Calculated properties

Mg3RuAg2In3 (space group P-62m) by r2SCAN => stiffness coefficient c11 130 GPa, stiffness coefficient c12 70.2 GPa, stiffness coefficient c13 54.2 GPa, stiffness coefficient c33 95.4 GPa, stiffness coefficient c44 34.2 GPa
(C12H10O4N2)Cl2 (space group C2) by r2SCAN+rVV10 => stiffness coefficient c11 27.8 GPa, stiffness coefficient c12 18.6 GPa, stiffness coefficient c13 22.2 GPa, stiffness coefficient c22 25.5 GPa, stiffness coefficient c23 16.3 GPa, stiffness coefficient c33 44.3 GPa
CoNi3 (space group R-3m) by r2SCAN => μ_0M_s 1.10 T, spin polarization at the Fermi level -73 %; vs lab value: Co0.25Ni0.75 (alloy, fcc, Fm-3m): saturation moment per atom = 0.876 μB (298 K)
KLi2SbS4 (space group I-42m) by r2SCAN => in-plane (ab) electron effective mass 0.86 m_0, effective electron mass in the c direction 0.70 m_0
C24H16Cl2CuN2O4 (space group P-1) by r2SCAN+rVV10 shifted to the HSE06 gap => long-wavelength refractive index 1.78, ε_inf 3.18, refractive index at 589 nm 1.83, birefringence Δn at long wavelengths 0.267, birefringence at a wavelength of 589 nm 0.293, constringence 24
MnAs4S7 (space group C2/m) by r2SCAN+rVV10 => intralayer electron effective mass 0.18 m_0, n-type DOS effective mass 0.75 m_0, conduction band effective density of states Nc at 300 K 1.6e+19 cm^-3, spacing of the two lowest conduction bands in the spin channel of the CBM 0.02 eV, effective mass of a hole (m*h) 1.6 m_0, in-plane hole mass 1.6 m_0
NbMn2Pt (space group P4/mmm) by r2SCAN => plasma frequency ωp 3.89 eV, r.m.s. Fermi speed 4.99 ×10⁵ m/s, ρλ 17.7 ×10⁻¹⁶ Ω m², minimum plasma frequency 3.59 eV, Drude plasma energy (maximum over directions) 4.43 eV, resistivity scaling figure of merit ρλ for the best axis 14.8 ×10⁻¹⁶ Ω m²
BaSrGe (space group P4/nmm) by r2SCAN => mean Bader basin volume V_Bader of Ba 35.4 Å3, mean Bader basin volume V_Bader of Sr 22.5 Å3, mean Bader basin volume V_Bader of Ge 55.0 Å3